When rhombohedral scandium orthoaluminate (ScAlO3) (No. 155) is calculated with r²SCAN, the a-axis lattice constant is 5.075 Å and the lattice constant c is 13.58 Å.
We ran PBE on a neutral V_Nb center in hexagonal ZrNbN2 (No. 187) (36-atom cell) and found that its density of states within about 0.4 eV of the Fermi energy is 0.377 states/eV per atom.
When NiSi2 (Fm-3m) is calculated with PBEsol, the density of states within about 0.2 eV of the Fermi energy is 0.293 states/eV per atom and the mean Fermi speed is 6.608 10⁵ m/s.
We ran PET-MAD-S 1.6 (machine-learned potential) on a P_Ge center (site 4 of 7) in monoclinic ordered Sn0.1Ge0.7Si0.2 (No. 8) (1 in 21) and found that its energy of substitution is 0.46 eV.
When Sb substituting for Nb (site 4 of 4) in Nb4Se7Te (P3m1) (1 in 12) is calculated with PBE+D3(BJ), the a-axis lattice constant is 3.487 Å, the lattice constant c is 24.77 Å, the average distance from the dopant site to its 6 nearest neighbors is 2.806 Å and the relative change in mean atomic volume is 2.233 %.
When a N_O center (site 4 of 6) in tetragonal ordered W0.75Mo0.25O3 (No. 75) (8.33% N) is calculated with PBE, the net spin magnetization integrated over the cell is 1 μB and the highest spin magnetic moment among all atomic sites is 0.399 μB.
We ran PBEsol on InAlSn4P2 (P-6m2) and found that its density of states within about 0.4 eV of the Fermi energy is 0.432 states/eV per atom.
We ran MACE-MPA-0 (machine-learned potential) on orthorhombic Cd3Se2S (No. 36) and found that its heat of formation is -0.64 eV/atom.
We ran PBEsol on the L10 PtFe(110) surface (7.6 Å film) and found that its average distance from each atom to its closest neighbor is 2.605 Å, its slab thickness between the outermost nuclei is 5.628 Å and its shortest interatomic distance d_min is 2.604 Å.
We ran HSEsol on an atomically thin sheet of trigonal ZrAsBr (No. 156) (3 layers) and found that its calculated smallest valence-to-conduction band gap at the same k-point is 0.707 eV.
We ran PET-OMat-S (machine-learned potential) on monoclinic RuNiGe2 (No. 4) and found that its incompressibility is 154 GPa.
When the rock-salt nickelous oxide(110) surface (7.3 Å film) is calculated with PBEsol (remark: doubtful: the cells may be in different spin or electronic states, so their differences needn't come from the stated change), the magnetic moment is 0.27 μB/atom.
When cubic ordered Zn0.75Cd0.25S (No. 215) is calculated with Stillinger-Weber (force field), the Θ_D (elastic) is 347.4 K.
When tetragonal Mo2Cr (No. 139) is calculated with PBE, the density of states within about 0.2 eV of the Fermi energy is 0.721 states/eV per atom and the mean Fermi speed is 5.619 10⁵ m/s.
When monoclinic ordered Sn0.75Si0.25O2 (No. 10) is calculated with MACE-MPA-0 (machine-learned potential), the Voigt–Reuss–Hill shear modulus is 98.65 GPa, the E_Hill is 253.5 GPa, the ν_H is 0.285, the longitudinal wave speed c_L in a polycrystal is 7.257 km/s, the transverse elastic wave velocity in the polycrystal is 3.980 km/s and the Θ_D (elastic) is 587.3 K.
When the trigonal In3PAsSb(11-20) surface (No. 156) (4.4 Å film) is calculated with HSE03, the calculated E_g is 1.93 eV.